Within rev-vdW-DF2//PBE0-D3(BJ), the gas-phase reaction CH3CH(OH)CH2NCH2 → CH2CHCH2NCH2 + H2O (remark: the same calculation in ωB97M-V missed its lab check on main-group barriers) is found to have an activation enthalpy ΔH‡ at 298 K, one step of 238.5 kJ/mol.
the gas-phase reaction MoOCl4 + HOSiH2OSiH2OH → MoO(OSiH2OSiH2OH)Cl3 + HCl (path: proton relay through the neighboring OH; second reactant: a molecular model of a pair of neighbouring silanols; surface modeled: silica) was studied in ωB97M-V//ωB97X-D3(BJ) (remark: not checked against measurements; the direct proton transfer may be lower), where its singlet TS enthalpy relative to isolated reactants (T = 298 K) equals -2.5 kJ/mol.
the gas-phase reaction SiCl3(NHEt) → SiCl3(NH2) + C2H4 was studied in ωB97M(2)//PBE0-D3(BJ) (remark: not checked against measurements), where its ΔH‡_298K for a single step equals 311.2 kJ/mol.
the gas-phase reaction SiH2(NEt2)2 + H2O → SiH(NEt2)2(OH) + H2 was studied in PBE0-D3(BJ) (remark: not checked against measurements; the barrier from the reactants' complex may be much higher), where its one-step enthalpic barrier at 298 K, measured from the isolated reactants equals 107.7 kJ/mol and its ΔS‡ (298 K, 1 bar), one step, relative to separated reactants equals -168 J/(mol K).